DFT results

[WC] Ti2ZrCN2 (P3m1): density of states N(E) averaged over approximately EF ± 0.2 eV = 0.381 states/eV per atom
[TPSS] Mo4Cr2CN (P-3m1) (remark: doubtful): density of states N(E) averaged over approximately EF ± 0.2 eV = 0.748 states/eV per atom
[PBEsol] PdSn (Pnma), -0.5% biaxial strain in the (010) plane: longest Sn bond length in the first coordination shell = 2.797 Å, strain perpendicular to the (010) plane = 0.699 %
[PBE] NbRuCoAl (P4mm): density of states N(E) averaged over approximately EF ± 0.2 eV = 0.721 states/eV per atom, average Fermi velocity = 2.897 10⁵ m/s, isotropic shear modulus μ (Hill approximation) = 76.21 GPa, aggregate Young's modulus Y (VRH) = 202.8 GPa, C11 = 268.7 GPa, C12 = 173.4 GPa
[PBEsol] HfWN2 (P-6m2) (remark: without LO-TO splitting): highest Γ-point phonon frequency = 591 cm-1
[PET-OMat-S (machine-learned potential)] HfZr2TiO8 (C222), -3% biaxial strain in the (001) plane, other dimensions held: ΔE vs. the undeformed cell = 30.08 meV/atom, average in-plane stress (tensile positive) = -12.33 GPa
[PBE] MnBr2, nanosheet, on the lattice of FeBr2: valence band maximum below the vacuum level = 5.53 eV
[SCAN] cubic perovskite LaAlO3 (remark: doubtful: it includes the strain energy of another functional's geometry): relative total energy (R-3c phase taken as zero) = 3.82 meV/atom
[SevenNet-0 (machine-learned potential)] LiFe6In3Sb3 (P-6m2): E_f = -0.03 eV per atom
[SCAN] L11 PtCu, +1% biaxial strain in the (0001) plane: average Fermi velocity = 7.727 10⁵ m/s, ΔE vs. the undeformed cell = 2.962 meV/atom, average in-plane stress (tensile positive) = 3.741 GPa
[GW (G₀W₀@PBE)] Mg2ZnO3 (P-3m1), -2.4% biaxial strain in the (0001) plane, other dimensions held: calculated minimum direct energy gap = 5.546 eV
[r²SCAN] LaPt (Cmcm), on the lattice of LaAu: density of states N(E) averaged over approximately EF ± 0.2 eV = 0.743 states/eV per atom, average Fermi velocity = 5.418 10⁵ m/s